| Crystal | Case | Theory | Remark | C_Q(⁶⁷Zn) [MHz] | Asymmetry parameter of the nuclear quadrupole interaction |
|---|---|---|---|---|---|
| low-density a-InGaZnO4 model with ρ = 5.24 g·cm⁻³ | Zn atom (bonded to 4 O; 3.91 Å from the defect) at interstitial H (charge -1; as H on metal; nearest metals In at 1.9 Å, In at 2.1 Å, Ga at 3.1 Å, Zn at 3.3 Å and Zn at 3.5 Å) | r2SCAN | such values missed their lab check; a learned potential made the glass; usually not the lowest form at this charge | 22.6 | 0.56 |